Calculations on the reaction Si-O + HBr → Si-Br + H-O of one molecule with one Si-O bond in porous organosilicate glass (SiCOH) with two methyl groups to three Si (modelled as Si27C18O45H54) (at one 1.64 Å bond picked for a low transition state, with the attacked Si bonded to 3 O and 1 C, and the leaving O to 2 Si at an angle of 133° to the bond) with r²SCAN+rVV10 (remark: this method missed its lab check on reaction energies; the glass is a bond-switching model) yield an energy change on reaction, starting from the free gas and the gas-free glass (negative when favoured) of 0.10 eV.
With r²SCAN+rVV10//rev-vdW-DF2, we obtain for CH₃ transfer from adsorbed Si(CH₃)(OC(CH₃)(CHC(CH₃)(O))) to the Ru(0001) surface leaving adsorbed SiOC(CH₃)(CHC(CH₃)(O)) (remark: not checked against measurements) a reaction energy for separately adsorbed reactants and products of 0.35 eV.
With ωB97M-V//r²SCAN+rVV10, we obtain for the reaction MoOF4 → MoOF3* + F* (opening one of the surface's Si-O bonds) on a-SiO₂ slab with 4.1 surface OH per nm² (1.45 nm² of surface per supercell) (remark: not checked against measurements; one patch of a glass that a learned potential made; the slab has a lower form) a ΔE, separated reactants → adsorbed products of -1.45 eV.
With RPBE//r²SCAN+rVV10, we obtain for the etch step *NiF + *F → NiF2(g) (the Ni is an adatom, and takes F from the terrace) on NiAl(110) with 9.7 F per nm² on its terrace (0.92 nm² cell) (remark: not checked against measurements) a reaction energy to the most stable adsorbed product state found of -0.09 eV.